Calculated properties

| Compound | Symmetry | Method | Remark | Formation energy [eV/atom] |
|---|---|---|---|---|
| SrIn2SnO6 | R3 | PBEsol | - | -1.92 |
| Na3HF2 | P-3m1 | LDA | - | -2.02 |
| Mg4GeSe2S3 | Cm | PBEsol | - | -1.15 |
| ZnSb2Te | R3m | PET-OMAD-S+D3(BJ) (machine-learned potential) | - | -0.04 |
| TiZr2MoN4 | P3m1 | HSE06 | doubtful | -1.11 |
| Tl3NbSe4 | I-43m | r2SCAN | - | -0.71 |
| AuGeBi | P3m1 | PET-OMat-S (machine-learned potential) | doubtful: it relaxed to a cell whose proportions differ from the given one's by over 8% | 0.05 |
| V4AuGa | Cmmm | PBEsol | - | -0.09 |
| Ba2Ca3Ge | R-3m | r2SCAN | - | -0.11 |
| Ca3GaO | Pm-3m | PBEsol | - | -1.43 |
| Ca2InO3F | P4/nmm | r²SCAN+rVV10 | doubtful: it includes the strain energy of another functional's geometry | -2.82 |
| Na2CdZn3AlGaS8 | P1 | r2SCAN | - | -1.10 |
| Mg2Cd3ZnTe6 | P-4m2 | optB88-vdW | doubtful: it includes the strain energy of another functional's geometry | -0.59 |
| GeSi5C2 | Pmm2 | PET-MAD-S 1.6 (machine-learned potential) | - | 0.19 |
| MgPdNiIn | F-43m | PBEsol | - | -0.41 |
| Lu3As2Bi | P-3m1 | PBEsol | - | -1.21 |
| Pb5SnS4Se2 | P-3m1 | optB88-vdW | doubtful: it includes the strain energy of another functional's geometry | -0.72 |
| ZrNbVW | F-43m | MACE-MPA-0 (machine-learned potential) | - | 0.12 |
| Ba2ScAsO6 | Fm-3m | MS2 | doubtful: it includes the strain energy of another functional's geometry | -2.80 |
| Sr2ZnSbAs | Cmc21 | PBEsol | - | -0.90 |
| PdSe6Br2 | P-1 | r²SCAN+rVV10 | - | -0.24 |
| Co2NiSi3P6 | C2 | LAK | doubtful: it includes the strain energy of another functional's geometry | -0.14 |
| LaAu2Ag2 | I4/mmm | HSE06 | - | -0.44 |
| NbInGa | Cmcm | PET-OMAD-S (machine-learned potential) | - | -0.16 |